Simulation summary

| Compound | Space group | Case | Functional | Remark | Result |
|---|---|---|---|---|---|
| monoclinic Sc3ZrO (scandium zirconium oxide) | Cm | neutral zirconium vacancy (13-fold site), 30-atom cell, from the pure elements | vdW-DF | doubtful: it includes the strain energy of another functional's geometry | formation energy 1.77 eV |
| cubic Hf4Co7Ge6 (hafnium cobalt germanide) | Im-3m | platinum dopant on a germanium site, 1 in 12 | PET-MAD-S 1.6 (machine-learned potential) | - | substitution energy 0.52 eV |
| GaAl4Sb5 | I-4m2 | (100) surface, 6.5 Å film | HSE06 | - | mean distance to the nearest neighbour 2.660 Å; distance between the film's outermost nuclei 4.877 Å; shortest distance between two atoms 2.647 Å |
| monoclinic Y5ScPt6 intermetallic | C2/m | neutral yttrium vacancy (next to 8 Pt, 2 Sc and 4 Y), 24-atom cell | r2SCAN | - | density of states within about 0.4 eV of the Fermi level 0.560 states/eV per atom |
| tetragonal Cs2PtH4 (cesium platinum hydride) | P4_2/mnm | (100) face, 6.1 Å film | HSE12s | - | computed smallest direct gap 3.989 eV |
| MgI2 | P3m1 | sheet, 4 layers | r²SCAN+D3(BJ) | - | ionization energy 6.72 eV |
| tetragonal Mn2Co5RhAl8 intermetallic | I4/mmm | - | PBEsol+DMFT | - | computed band gap 0.00 eV |
| monoclinic NbMo5W intermetallic | Pm | - | optB88-vdW | doubtful: it includes the strain energy of another functional's geometry | energy of mixing from NbMo6 and NbW6 in the R-3m structure 1.390 meV/atom |
| monoclinic Cu3AgBr2Cl6 | Cm | - | r²SCAN+D3(BJ) | doubtful: a missing or small moment may come from starting with too little spin, or none | density of states within about 0.4 eV of the Fermi level 0.255 states/eV per atom; spin polarisation near the Fermi level -31.17 % |
| orthorhombic CuSiO3 | Pmma | tin dopant on a silicon site, 12.5% Sn | r²SCAN+rVV10 | not the ground state | net spin moment of the cell 8 μB; largest spin moment on one atom 0.721 μB |
| Ta5W4 | I4/mmm | - | PBEsol | - | volume 16.7 Å³ per atom |
| monoclinic Pd2NiSi4 (palladium nickel silicide) | C2/m | - | HSE06 | - | computed band gap 0.00 eV |
| orthorhombic MgV2O4 (magnesium vanadium oxide) | Imma | sulfur dopant on an oxygen site (next to 2 Mg and 2 V), 1 in 16 | HSE03 | - | density of states within about 0.4 eV of the Fermi level 0.000 states/eV per atom; net spin moment of the cell 16 μB; largest spin moment on one atom 1.714 μB |
| tetragonal Ga2GeTe | I-42d | (110) face, 8.4 Å film | PBEsol | - | computed band gap 0.56 eV |
| monoclinic V2Se3 (vanadium selenide) | P2_1/m | (010) face, 9.8 Å film | PBEsol | - | mean distance to the nearest neighbour 2.365 Å; distance between the film's outermost nuclei 9.161 Å; shortest distance between two atoms 2.270 Å |
| cubic CoV intermetallic | Pm-3m | manganese dopant on a cobalt site, 1 in 16 | r2SCAN | doubtful | density of states within about 0.4 eV of the Fermi level 0.686 states/eV per atom; spin polarisation near the Fermi level 70.74 %; net spin moment of the cell 29.37 μB; largest spin moment on one atom 1.554 μB |